When tetragonal sodium borohydride in P42/nmc is calculated with r²SCAN, the volume is 8.9 Å³ per atom.
We ran r²SCAN on CaC2-type barium carbide and found that its volume is 23.1 Å³ per atom.